When a parallel-plate capacitor of wurtzite-type GaN(0001) with both Ni(111) plates grounded (8-cation-plane slab, fcc Ni epitaxially strained to the slab, atomically abrupt contacts, no domain walls) is calculated with PBEsol on r2SCAN+rVV10 geometries (remark: the same calculation in r2SCAN+rVV10 missed its lab check; includes any change in the interface's bonding), the switching-induced shift of the electron injection barrier (P away from minus toward the electrode) is -0.48 eV.
When ion-pair production in the gas phase (e + HCOOH → HCO⁺ + OH⁻ + e) (parent molecule: formic acid) is calculated with ωB97M-V//ωB97X-D3(BJ) (remark: not checked against measurements), the thermochemical threshold E_th(0 K) is 11.13 eV.
When AlMe2Cl adsorbed on bare α-MoO3(010) (molecular adsorbate, areal density 0.77 nm⁻²) is calculated with r2SCAN+rVV10 (remark: the gap nearly closes, so it's sensitive to the cell and method; at best metastable, as a reacted form is lower in r2SCAN+rVV10), the shortest bond from adsorbate Al to surface O is 1.91 Å, the largest change in aluminum-chlorine bond length on adsorption is 0.048 Å and the largest change in aluminum-carbon bond length on adsorption is 0.024 Å.
When N on O's site in amorphous In-Ga-Zn oxide (In:Ga:Zn = 2:3:1) (at an O site originally bonded to Ga at 1.94 Å, Ga at 2.06 Å, In at 2.23 Å, In at 2.37 Å) is calculated with r²SCAN (remark: a learned potential made the glass; not checked against measurements, and a related check on crystals missed; the RPA puts such levels lower in energy; one site in one model), the charge-state transition level (1+/1−) under the CBM is 0.61 eV.
When the band of the rock of CH2 bonded to C and N (mixed with the rock of CH3 bonded to C; rock of CH3 bonded to N; the higher in wavenumber of 2 such; 2 modes per cell) at the reacting site after the step O-H* + Hf(NEtMe)4 → O-Hf(NEtMe)3* + HNEtMe on Ge(100)-(2×1) with coadsorbed OH and H (one pair per dimer, all OH along one edge of the dimer row) (cell area 1.3 nm²) is calculated with GGA-PBEsol (remark: not checked against measurements; the product may have lower forms), the infrared intensity per cell for polarization perpendicular to the surface is 2.8 km/mol.
We ran ωB97X-D3(BJ) on gaseous P4⁺ (doublet, cation of: tetraphosphorus) and found that its shortest P–P bond length is 2.134 Å and its d_max(P–P bond) is 2.344 Å.
When N in place of one Co atom in the top plane of the ferromagnetic Co(0001) surface (structural relaxation displaces nitrogen from the site) is calculated with r2SCAN+rVV10 on rescaled rev-vdW-DF2 geometries (remark: the same calculation in rev-vdW-DF2 missed its lab check on pure metals; metastable, as the impurity lies lower away from the site), the E_f(N_Co) vs. NH₃(g) − 3/2 H₂(g) and FM solid Co is 2.16 eV and the seg. energy (ref. like site at depth 4.0 Å, negative favors this site) is -0.96 eV.
We ran harmonic transition-state theory on rev-vdW-DF2 on the decomposition of surface-bound CH₃O to surface-bound CH₃ and oxygen adatom on Ni(111) (remark: this method missed its lab check on barriers) and found that its log10(k_f/s⁻¹) at 200 °C is 0.0, its log10(k_f/s⁻¹) at 300 °C is 2.3, its log10(k_f/s⁻¹) at 400 °C is 3.9 and its log10 of the backward rate constant in site⁻¹ s⁻¹ at 300 °C and unit coverages is -1.1.